Compound; Symmetry; Case; Functional; Remark; Result
Pd2Au2Cu; C2/m; -; HISS; -; theoretical bandgap 0.0 eV
ZrSc17As6P9S3; P1; -; r2SCAN+SOC; -; density of states within about 0.4 eV of the Fermi energy 0.231 states/eV per atom
Th2Al2C3(010) slab; Pnnm; d_slab = 11.5 Å; optPBE-vdW; -; theoretical bandgap 0.0 eV
Li2CuAsS4; I-42m; substitutional Cl on the S site, 1/20 substitution; vdW-DF2; doubtful: it includes the strain energy of another functional's geometry; substitution energy -1.0 eV
MgHg3SeTe3(11-20) slab; R3m; d_slab = 11.3 Å; HSE06; -; ionisation energy 5.6 eV
MgCdZn2Se4; I-42m; substitutional Cu on the Mg site, 1/5 substitution; MACE-MPA-0+D3(BJ) (machine-learned potential); -; substitution energy 2.3 eV
CsVSSe2(010) slab; P-1; d_slab = 13.1 Å; HSE06; -; electron affinity (EA) 2.6 eV
CoS2Cl2(001) slab; C2/m; d_slab = 13.9 Å; HISS; doubtful: a missing or small moment may come from starting with too little spin, or none; theoretical bandgap 0.0 eV